[r2SCAN] SnPtSe4, two-dimensional crystal, +1% in-plane biaxial strain: lowest zone-centre optic mode frequency (negative when imaginary) = 83.28 cm⁻¹
[PBEsol] hexagonal Zn5Ga [P-6m2, #187], uniaxial [1-100] strain of -1.5%: average transverse strain = 0.912 %
[LDA] tetragonal ScInAl2N4 [I-4, #82], uniaxial [001] strain of -2.4%: calculated bandgap energy = 2.57 eV
[PBE] trigonal CdZnS2 [P3m1, #156], -2.4% (0001) biaxial strain: unit-cell edge length a = 3.906 angstrom, lattice constant c = 6.727 angstrom, density ρ = 4.520 g cm⁻³, mean NN distance = 2.391 angstrom, smallest first-neighbour distance of zinc = 2.341 angstrom, longest Zn–neighbour distance in the first coordination sphere = 2.383 angstrom
[CHGNet 0.3.0 (machine-learned potential)] Ga2Al2P3As [Amm2], -2.4% uniaxial strain along [010]: volume per atom = 21.3 Å³ per atom
[revPBE] LaSb5O12 [R-3m], +1.2% biaxial strain in the (0001) plane: calculated bandgap energy = 2.36 eV
[PET-OMat-S+D3(BJ) (machine-learned potential)] rhombohedral CdMnSeTe [R3m, #160], uniaxial [0001] strain of +1% (remark: not the ground state): volume per atom = 29.3 Å³ per atom
[HSE03] YBiCr2O6 [R3]: maximum local spin moment = 2.936 μB
[PBEsol] hexagonal CuO [P63mc, #186]: E_form = -0.44 eV/atom [measured: CuO (monoclinic, C2/c): formation enthalpy = -155 kJ/mol (298 K)]
[MACE-MPA-0 (machine-learned potential)] MoGeSi [I4mm]: E_form = -0.30 eV/atom
[PBE] TiSiO4 [Cmmm], +1.6% biaxial strain in the (010) plane, other dimensions held: lowest zone-centre optic mode frequency (negative when imaginary) = -135.3 cm⁻¹
[PBE] WSeTe, two-dimensional crystal: mean NN distance = 2.617 angstrom, vertical distance between the top and bottom atoms = 3.496 angstrom, unit-cell edge length a = 3.432 angstrom, average distance from the W site to its 6 nearest neighbors = 2.644 angstrom
[PBE] trigonal WMoN2 [P3m1, #156], -1% (10-10) biaxial strain: density of states within about 0.2 eV of the Fermi energy = 0.678 states/eV per atom, average electron speed at the Fermi level = 3.438 10⁵ m/s, strain energy = 3.520 meV/atom, average in-plane stress (σ_xx + σ_yy)/2 (tensile > 0) = -4.151 GPa
[Stillinger-Weber (force field)] Hg2Zn2S3Se [P3m1]: elastic stiffness coefficient c44 = 24.22 GPa, ν_H = 0.340, longitudinal wave speed c_L in a polycrystal = 4.256 km s⁻¹, polycrystalline transverse sound velocity = 2.093 km s⁻¹, Debye temperature from elastic wave velocities = 245.6 K
[PBE] cubic Ba2TiSnO6 [Fm-3m, #225]: E_form = -2.64 eV/atom
[PBE] tetragonal HfZrTi2O8 [P422, #89]: E_form = -3.24 eV/atom
[GFN1-xTB (tight binding)] CuAu-ordered AlGaAs2 [P-4m2, #115]: volume per atom = 22.8 Å³ per atom
[SevenNet-0 (machine-learned potential)] monoclinic ReMoO5 [Cc, #9], under 4 GPa: volume per atom = 11.6 Å³ per atom
[SevenNet-0 (machine-learned potential)] orthorhombic YZnSn [Ima2, #46] (remark: doubtful: it relaxed to a cell whose proportions differ from the given one's by over 8%): compression modulus = 60 GPa
[PBE] rhombohedral Ca3Ni7B2 [R-3m, #166]: E_form = -0.34 eV/atom
[PBE] Ga3AlP3As [Cm]: m_e* = 0.12 m_e
[PBE] orthorhombic TiTaSiGe [Pmmn, #59], ε_biax = +2.4% in the (100) plane, all other strains zero: density of states within about 0.2 eV of the Fermi energy = 0.479 states/eV per atom, strain energy = 16.61 meV/atom, average in-plane stress (σ_xx + σ_yy)/2 (tensile > 0) = 6.754 GPa
[revPBE] CrNbC2 [P4/mmm]: compression modulus = 247 GPa
[PBE] tetragonal InGe2TaO6 [P4/mmm, #123] (remark: doubtful: it includes the strain energy of another functional's geometry): E_form = -1.40 eV/atom